TASK gives missing O atom with H added, near the boundary of amorphous Al2O3 on amorphous SiO2 (in the amorphous Al2O3, 1.2 Å away from interface 2) (remark: one site in one model; a metastable level in HSE06; the passivant doesn't stay bonded at the defect; includes a wider rearrangement of the stack; the same calculation in HSE06 missed its lab check) a transition level above valence band of amorphous Al2O3 (+2/+1) of 0.59 eV.